DFT results

## tetragonal BaTiO3(001) thin film (space group P4mm) with vanadium (001) top and bottom electrodes shorted together, 17 cation planes thick, ending in TiO2, bcc V strained to fit the film, abrupt single-domain model
RPBE on r2SCAN+rVV10 geometries results
remark: the same calculation in HSE06 missed its lab check; the electrode is strained by up to 5.9%; carriers spilled into the film in r2SCAN+rVV10, so barriers and fields reflect a pinned band edge, not the interface
electron SBH at the interface on the tail side of the polarization vector: 0.01 eV
conduction-band offset from the electrode Fermi level (P toward the interface): -0.20 eV
Schottky barrier for holes Φ_Bp (P away from the contact): 1.89 eV
p-type SBH (polarization into the interface): 2.10 eV

## Al(CH3)2* + TiI4* → Al(CH3)2I* + TiI3* step on the (110) surface of Al3Ti with Al termination
harmonic transition-state theory on rev-vdW-DF2 results
remark: this method missed its lab check on barriers; an adsorbate has partly split; the saddle is only one stage's, and another may be higher; DFT didn't follow the whole path; further bonds break past the saddle
300 °C reverse rate constant per site at unit coverages, log10(k/s⁻¹): 9.8

## Ti in place of one Pt atom 4.0 Å below the Si-terminated PtSi(011) surface, axes b < a < c
rev-vdW-DF2 results
Ti z-coordinate relative to the top atoms of the clean slab (positive towards vacuum): -3.74 Å
Ti off-centering distance: 0.30 Å
shortest Ti–Si distance: 2.49 Å
shortest Ti–Pt distance: 2.77 Å
Bader net atomic charge Q(Ti): 1.20 e
maximum atomic displacement d_max in the host: 0.18 Å

## non-crystalline HfO2 with 6.7 surface OH groups per square nanometer, dichlorobis(cyclopentadienyl)hafnium adsorbed on a full inhibitor layer of acetic acid (bound by AcOH + OH* → C2H3O2* + H2O; 6.7 per nm²), less one molecule per cell,, 1.19 nm² cell, gas at 10 Pa
transition-state theory on optB88-vdW//r2SCAN+rVV10 results
remark: not checked against measurements; a better pose may have been missed; one patch of a glass that a learned potential made; with estimated vibrations
log10 θ_mol,eq (fractional, non-reactive) at 250 °C: -5.4

## Al(CH3)* + H* → Al* + CH4* on the Rh(111) surface
optB88-vdW//rev-vdW-DF2 results
remark: this method puts whole depositions too far uphill
reaction energy E_rxn, non-interacting separate adsorbates: 0.55 eV

## IrO2 (iridium dioxide) (P42/mnm), Cu_Ir
r2SCAN results
remark: a structure wasn't relaxed in its final electronic state
q_Bader(Cu): 1.37 e
Cu site moment, m(Cu): 0.75 μB
trace of the relaxation volume tensor: -1.7 Å^3
minimum Cu-O distance: 1.94 Å

## GaAl7N8 (Cm), W on Al's site, an ordered alloy, on the 4b site with 4 N neighbours at a mean 1.89 Å
r2SCAN results
remark: this charge state isn't settled
nearest-neighbour distance d_NN of W (neighbour: N), charge 0: 2.02 Å
off-center distance of the W dopant, charge state 0: 0.22 Å
nearest-neighbour distance d_NN of W (neighbour: N), charge -1: 2.06 Å
off-center distance of the W dopant, charge state -1: 0.54 Å
nearest-neighbour distance d_NN of W (neighbour: N), charge -2: 2.12 Å
off-center distance of the W dopant, charge state -2: 0.27 Å

## gas-phase DEA reaction TiCl3I + e⁻ → TiCl2I⁻ + Cl
CCSD(T)//ωB97X-D3(BJ) results
remark: not checked against measurements; a large triples correction
thermochemical reaction threshold ΔE(0 K): 1.83 eV

## SiC (F-43m), Tl on Si's site at the coherent twin boundary on (111), a rotation twin, charge -1
HSE06 on r2SCAN geometries results
remark: not checked against measurements
dopant segregation energy at the site closest to the fault plane, taken from the side of the polar fault with the lower dopant energy, negative values meaning segregation is favored: -0.019 eV

## Ru(0001) (clean surface), tetrakis(dimethylamido)hafnium adsorbed on a full inhibitor layer of ethanethiol (bound by EtSH → C2H5S* + ½ H2; 6.3 per nm²), less one molecule per cell,, 1.57 nm² cell, gas at 10 Pa
transition-state theory on rev-vdW-DF2//r2SCAN+rVV10 results
remark: not checked against measurements; with estimated vibrations
log10 θ_mol,eq (fractional, non-reactive) at 250 °C: -10.8

## dissociation of adsorbed CH2C into CHC* and H* on Al-terminated RuAl(100)
optB88-vdW//rev-vdW-DF2 results
remark: the same calculation in rev-vdW-DF2 missed its lab check
energy barrier for the surface reaction from the adsorbed initial state: 0.74 eV

## amorphous SiO2 functionalized with 4.1 Si-CH3 groups per square nanometer, reaction HfCl4 → HfCl3* + Cl*, 1.45 nm² cell, gas at 10 Pa
transition-state theory on optB88-vdW//r2SCAN+rVV10 results
remark: r2SCAN+rVV10 missed its lab check on sticking probabilities; an unconfirmed saddle; may include the release of crowding strain; one patch of a glass that a learned potential made; the slab may have a lower form; with estimated vibrations
common logarithm of the net per-site reaction rate in s⁻¹ at 150 °C, competition from other reactions ignored: -11.4
common logarithm of the net per-site reaction rate in s⁻¹ at 250 °C, competition from other reactions ignored: -9.2
common logarithm of the net per-site reaction rate in s⁻¹ at 350 °C, competition from other reactions ignored: -7.6
common logarithm of the net per-site reaction rate in s⁻¹ at 450 °C, competition from other reactions ignored: -6.5

## the transition state of the gas-phase reaction Si(CH3)3(NHSi(CH3)3) + Si(NH2)4 → Si(CH3)3(NH2) + Si(CH3)3(NHSi(NH2)3), singlet path; second reactant: a molecular model of an amino group; surface modeled: silicon nitride
ωB97X-D3(BJ) results
Si-N distance (longer forming bond): 2.55 Å
Si-N Mayer bond order (longer forming bond): 0.20

## the gas-phase reaction SeCl(OtBu) → SeCl + OtBu
CCSD(T)//PBE0-D3(BJ) results
remark: not checked against measurements
reaction enthalpy for bond cleavage at 298 K: 240.5 kJ/mol

## free pair of neutral cesium and osmium atoms, lowest electronic state found, spin-unrestricted
scalar-relativistic r2SCAN results
⟨S²⟩ at 0.4 Å: 0.77
⟨S²⟩ at 0.45 Å: 0.76
⟨S²⟩ at 0.5 Å: 0.76
⟨S²⟩ at 0.6 Å: 0.77
⟨S²⟩ at 0.7 Å: 0.75
⟨S²⟩ at 0.8 Å: 0.76

## unsupported 8-cation-layer Hf0.5Zr0.5O2 (112) slab cleaved from the tetragonal P42/nmc phase, indexed on a 3.6 × 3.6 × 5.2 Å cell, Hf and Zr in alternate planes, with 5 H2O taken up on each face per 37 Å² cell
r2SCAN+rVV10 results
remark: not checked against measurements; the film left that phase as it relaxed, and what it became depends on the search
average bond distance in metal layer 1 counting inward from the surface (mean of top and bottom): 2.133 Å
average bond distance in metal layer 2 counting inward from the surface (mean of top and bottom): 2.128 Å
average bond distance in metal layer 3 counting inward from the surface (mean of top and bottom): 2.137 Å
average bond distance in metal layer 4 counting inward from the surface (mean of top and bottom): 2.135 Å

## LiTaO3 (lithium tantalate) (R3c), LiNbO3-type structure, in uniaxial strain normal to (0001), lateral lattice held
r2SCAN results
remark: past the first instability in r2SCAN
stiffness of the softest long-wavelength acoustic mode at a tensile strain of 12%: -9.0 GPa
stiffness of the softest long-wavelength acoustic mode at a tensile strain of 16.8%: -43.7 GPa

## H interstitial near the HfO2–Si(001) interface, 2.2 Å into the amorphous HfO2 from interface 1, the upper (001) face of Si against HfO2, bonded to 1 O at charge +1, bonded to 1 Hf + 1 Si at charge -1
r2SCAN results
remark: one site in one model; one charge is only metastable; its depth differs with its charge; the same calculation in HSE06 missed its lab check
thermodynamic transition level ε(+1/-1) relative to the Si valence band maximum: 1.04 eV

## adsorbate-free β-Ga2O3(010), reaction MoO2Cl2 → MoO2Cl* + Cl* (dissociative adsorption), 1.37 nm² cell
r2SCAN+rVV10 results
remark: this method missed its lab check on barriers; no saddle was found; the barrier from the intact adsorbed state is unknown
E_a from the start of the path: 0.00 eV

## dicobalt hexacarbonyl tert-butylacetylene adsorbed on Si0.5Ge0.5(100)-(2×1), with one H on each dimer atom, coverage 0.41 per nm², intact
ωB97M-V//r2SCAN+rVV10 results
remark: not checked against measurements; one random arrangement of the alloy
adsorption energy E_ads (negative = exothermic): -0.75 eV

## bond cleavage in Ta(NH3)Cl3* yielding Ta(NH3)Cl2* + Cl* on ε-TaN(10-11) terminated by N atoms
rev-vdW-DF2 results
r(Ta···Cl) of the scissile bond in the transition structure: 3.07 Å
ν_imag of the transition state (magnitude, slab frozen): 42 cm⁻¹
Q_ads^TS (Bader, net): -0.05 e
zero-point vibrational energy correction to the forward reaction barrier: 0.00 eV

## gas-phase reaction ZrCl3(Me-amd) → ZrCl3 + Me-amd, Me-amd: N,N'-dimethylacetamidinato
a collision-limit estimate on ωB97M(2)//PBE0-D3(BJ) results
remark: not checked against measurements
log10 of the upper limit to the high-pressure-limit rate constant (s⁻¹) at 200 °C: -32.7
log10 of the upper limit to the high-pressure-limit rate constant (s⁻¹) at 300 °C: -23.7
log10 of the upper limit to the high-pressure-limit rate constant (s⁻¹) at 400 °C: -17.4

## HCOO adsorbed on Mo(111)
RPBE//rev-vdW-DF2 results
remark: the same calculation in rev-vdW-DF2 missed its lab check
formation energy (gas-phase references: H2O, CH4, H2): 0.62 eV

## charge-compensated Co-doped tetragonal HfO2 (P42/nmc) with Co on 6.25% of cation sites and vacancies on 3.12% of O sites, stress-free, one quasi-random Hf30Co2O62 cell
LDA results
remark: not checked against measurements; the tetragonal cell is distorted, and is tetragonal only on average
theoretical band gap E_g (counting any defect levels): 0.56 eV